orthorhombic scandium yttrium nitride (Sc2YN3) (#59); LMBJ; directional harmonic mean hole mass ⟨1/mh*⟩⁻¹ 0.407 m_0
rhombohedral Mg3Zn4S5Se2 (#160); PBEsol+D3; directional harmonic mean hole mass ⟨1/mh*⟩⁻¹ 0.654 m_0
rhombohedral potassium silver phosphide (K3Ag3P2) (#166); PBEsol+D3(BJ); directional harmonic mean hole mass ⟨1/mh*⟩⁻¹ 0.404 m_0
tetragonal ScGe2TaO8 (#119); SCAN; directional harmonic mean hole mass ⟨1/mh*⟩⁻¹ 2.743 m_0